DFT results

compound, space group, theory, result
Ru4Al13, C2/m, r2SCAN, Ru–Al nearest-neighbor distance 2.45 Å; shortest Al–Al bond length 2.59 Å
Ca5As4, Cmce, r2SCAN+rVV10, shortest As–As bond length 2.51 Å; Ca–As nearest-neighbor distance 2.94 Å